Simulation summary

| Crystal | Symmetry | Case | Functional | Result |
|---|---|---|---|---|
| Y6Al2SiS14 | P3, no. 143 | 300 K | DFT (r2SCAN) | cubic anharmonic force as a percentage of the harmonic force at classical thermal displacements 16; percent 4-phonon contribution to τ⁻¹ of heat-carrying phonons 6; coherence contribution to lattice thermal conductivity in percent 15 |
| AgZn2GaTe4 | I-42m | - | r2SCAN with spin–orbit coupling | intrinsic electron or hole concentration at 600 K 3.8e+14 per cm³; intrinsic electron or hole concentration at 900 K 2.6e+16 per cm³ |